Compound & Space group & System & Theory & Result \\
\hline
B19 TiPt & Pmma, No. 51 & +3% uniaxial strain along [010] & WC & R(589 nm) 49.77 %; index of refraction n for 589 nm light 3.459; extinction coefficient κ (λ = 589 nm) 2.768; index of refraction n for 193 nm light 1.385; extinction coefficient κ (λ = 193 nm) 2.456 \\
C$_{6}$Cl$_{2}$N$_{4}$S$_{2}$ & P2$_{1}$/c, No. 14 & at 2 GPa & HSE06+D3 & calculated E$_{gap}$ 1.71 eV \\
Sr$_{3}$NiN$_{3}$ & Cmcm, No. 63 & - & DFT (r2SCAN) & crystal density 4.877 g/cm³; average nearest-neighbor distance 2.112 Å; cell length a 8.819 Å; lattice parameter b 10.43 Å; c-axis length 5.383 Å; average of the 3 shortest interatomic distances from the Ni site 1.823 Å \\
Cs$_{2}$MnF$_{4}$ & I4/mmm, No. 139 & - & hybrid DFT (HSE06) & calculated E$_{gap}$ 5.09 eV \\